First-principles data

The recoil ejection of Cl from the surface of HCl-modified H:Si(100)-(2×1) (3.4 added HCl/nm², originally one H per dimer atom) (kick along the outward normal to the Cl atom, which has 1 Cl-Si bond to the surface and is outermost, 1.18 nm² cell at 0 K, one trajectory after a recoil of 4.685 eV) was studied in r²SCAN molecular dynamics, where its chlorine height increase Δh at 10.31 fs equals 0.51 angstrom, its chlorine height increase Δh at 22.53 fs equals 1.04 angstrom, its chlorine height increase Δh at 37.93 fs equals 1.56 angstrom, its chlorine height increase Δh at 59.93 fs equals 2.00 angstrom and its chlorine height increase Δh at 136.93 fs equals 2.50 angstrom. Within r²SCAN molecular dynamics, the recoil ejection of Cl from the surface of Cl-terminated Si0.5Ge0.5(100)-(2×1) (one Cl per dimer atom) (kick along the outward normal to the Cl atom, which has 1 Cl-Si bond to the surface and lies 0.11 Å below the highest atom, 1.22 nm² cell at 0 K, one trajectory after a recoil of 5.278 eV) is found to have a chlorine height increase Δh at 10.02 fs of 0.52 angstrom, a chlorine height increase Δh at 22.23 fs of 1.05 angstrom, a chlorine height increase Δh at 37.58 fs of 1.57 angstrom, a chlorine height increase Δh at 58.19 fs of 2.08 angstrom and a chlorine height increase Δh at 82.04 fs of 2.52 angstrom.